First-principles data

Task: estimate the LDA result for the L12 titanium trialuminide(111) surface (4.6-Å-thick slab).
Answer: work function φ 4.5 eV

Task: estimate the MACE-MPA-0 (machine-learned potential) result for trigonal HfTi7Al2N6 (P3m1, No. 156).
Answer: B0 209 GPa

Task: estimate the PBEsol result for a (100) film of BaAu2InSn (approximately 9 Å thick) (remark: doubtful).
Answer: density of states N(E) averaged over approximately EF ± 0.2 eV 0.477 states/eV per atom

Q: What does LDA give for Sn substituting for P in AlPO4 (Cmcm) (1 in 8) (remark: doubtful: it includes the strain energy of another functional's geometry)?
A: The substitution energy is 6.9 eV.